compound, case, method, remark, "net GPC (Rh, 100 °C) [atoms/nm²]"
Rh-on-Rh(100) thermal ALD (Rh(hfac)(CO)2 → Si2H6), "doses: 10 Pa for 2 s then 100 Pa for 10 s, with 5 s purges, hfac: hexafluoroacetylacetonate", a mean-field microkinetic model on rev-vdW-DF2 (worse than guessing on published processes), "this model missed its lab check; the model has no sink for the precursor's carbon, so any that stays limits growth; no growth of Rh, with solid SiO2 favoured; that may be false, as this functional puts deposition too far uphill", 0.00